Computed values

1. HgTe (mercury(II) telluride) (space group #194): PBEsol (remark: doubtful) average vF 3.295 10⁵ m/s